DFT results

r²SCAN run on tetragonal YMg2SnN [P4/mmm] finished: shear modulus = 69.1 GPa, Young's modulus = 165 GPa, Poisson ratio = 0.19, density = 4.85 g/cm³, hydrostatic bulk modulus = 88.7 GPa, universal anisotropy index = 0.55
r²SCAN with spin–orbit coupling run on triclinic C18H15AgN4O4 [P-1] finished: valence spin splitting = 0.00 meV, valence spin splitting coefficient α = 0.00 eV Å, conduction spin splitting = 0.00 meV, conduction spin splitting coefficient α = 0.00 eV Å
r²SCAN run on tetragonal Ce2NiGa10 [I4/mmm] finished: formation energy = -0.51 eV per atom
r²SCAN+U run on tetragonal ZnFeSi4O10 [P4/ncc] finished: largest spin moment within a sphere = 3.48 μB, best other order less best altermagnet = -0.3 meV per magnetic atom
r²SCAN+rVV10 run on triclinic NH4Te2·NH3 [P1] finished: width of hyperbolic range = 1.21 eV, mean interband ε2 from 800 to 2500 nm = 0.36
r²SCAN run on tetragonal CrMn6SnN2 [P4/mmm] finished: volume = 13.2 Å³ per atom
HSE run on tetragonal K3Mn2F7 [I4/mmm] finished: sizes of the largest moments within atomic spheres (Mn) = 4.23 μB
r²SCAN+rVV10 run on triclinic C5H9N9O2S [P-1] finished: bulk modulus = 18 GPa
r²SCAN run on BaPd2Ge2 [Cmcm] finished: electrons per atom (filled shells, Ba 5p) = 6.0, band centre from the Fermi level (filled shells, Ba 5p) = -13.89 eV, electrons per atom (filled shells, Pd 4d) = 9.3, band centre from the Fermi level (filled shells, Pd 4d) = -3.52 eV, electrons per atom (filled shells, Ge 4s) = 1.6, band centre from the Fermi level (filled shells, Ge 4s) = -8.51 eV
r²SCAN+rVV10 run on AuVO4 [Cc] finished: hole density of states mass = 4.9 m_e, effective density of valence states at 300 K = 2.7e+20 per cm³, distance to the next valence band = 0.00 eV
r²SCAN+rVV10 run on orthorhombic Ga4SnTe7 [Pmn2_1] finished: distance to the next valence band = 0.00 eV
r²SCAN run on Ba4GaSb [Pnma] finished: electrons per atom (filled shells, Ba 5p) = 6.0, band centre from the Fermi level (filled shells, Ba 5p) = -14.57 eV, electrons per atom (filled shells, Ga 4s) = 1.7, band centre from the Fermi level (filled shells, Ga 4s) = -5.31 eV, electrons per atom (filled shells, Ga 4p) = 3.6, band centre from the Fermi level (filled shells, Ga 4p) = -0.73 eV
r²SCAN run on tetragonal Sr2Ag4InSn3 [P-4m2] finished: formation energy = -0.37 eV per atom
r²SCAN+rVV10 run on monoclinic Ba4AsSe2I [P2/m] finished: electron density of states mass = 0.53 m_e, effective density of conduction states at 300 K = 9.7e+18 per cm³, distance to the next conduction band = 1.39 eV, hole mass = 0.73 m_e, hole density of states mass = 1.0 m_e, effective density of valence states at 300 K = 2.7e+19 per cm³
r²SCAN+rVV10 run on Ba3Cu2As4 [C2/m] (remark: metallic, and in good metals electrons carry most of the heat) finished: bulk over shear modulus = 1.75, longitudinal sound speed = 3.93 km/s, transverse sound speed = 2.24 km/s, mean sound speed = 2.49 km/s, Debye temperature = 249 K, minimum lattice thermal conductivity = 0.53 W/(m K)
r²SCAN shifted to the HSE06 gap run on Cs2BO3 [P63/mmc] finished: refractive index at long wavelengths = 1.75, electronic permittivity = 3.05, refractive index at 589 nm = 2.84, birefringence at long wavelengths = 0.287, birefringence at 589 nm = 1.722, onset of direct absorption at 1 per μm = 2.02 eV
r²SCAN+U run on RbMgMoF6 [Imma] finished: magnetic moment = 0.33 μB per atom
r²SCAN run on monoclinic Li2DyYS4 [P2/m] finished: electron density of states mass = 1.1 m_e, effective density of conduction states at 300 K = 2.9e+19 per cm³, distance to the next conduction band = 0.01 eV, hole mass = 0.96 m_e, hole density of states mass = 2.7 m_e, effective density of valence states at 300 K = 1.1e+20 per cm³
r²SCAN run on orthorhombic NaLiMoO4 [Cmcm] finished: computed least direct gap = 4.77 eV
r²SCAN run on orthorhombic Mg3Pd2Au3 [Pmmm] finished: resistivity times mean free path along worst axis = 13.1 ×10⁻¹⁶ Ω m²
r²SCAN run on Sc2MnPt3Si4 [P-4m2] finished: mean Bader charge (Sc) = 1.66 e, mean Bader charge (Mn) = 0.57 e, mean Bader charge (Pt) = -2.17 e, mean Bader charge (Si) = 0.66 e
r²SCAN run on tetragonal EuAl4 [I4/mmm] finished: site moments (Eu) = 6.85 μB
r²SCAN run on TlAmMo2O8 [P4/nnc] finished: formation energy = -2.31 eV per atom
r²SCAN run on hexagonal lutecium [P6_3/mmc] finished: log moment slope with log volume = 0.10, hydrostatic bulk modulus = 48.7 GPa; vs observed: bulk modulus 47.6 GPa (hcp)